BaZnO₂ (barium zincate) in P3₁21
functional: DFT (r2SCAN)
electron density-of-states effective mass: 0.40 m_e
electron effective mass in the lightest direction: 0.38 m_e
electron effective mass in the heaviest direction: 0.42 m_e
energy of the next band above the CBM at the same k-point, relative to the CBM: 1.59 eV
hole density-of-states effective mass: 4.76 m_e
smallest principal effective mass of holes: 3.84 m_e

Ho2O3 in P-3m1
functional: DFT (r2SCAN)
remark: 4f moments left out
total magnetic moment per atom: 0.00 Bohr magnetons per atom

CsTlSe in P6₃mc
functional: hybrid DFT (HSE06)
calculated minimum direct energy gap: 2.30 eV

Mg3Al2Si6O18 in Cccm
functional: r2SCAN, of the electrons alone, at long wavelengths
refractive index: 1.528
linear birefringence: 0.009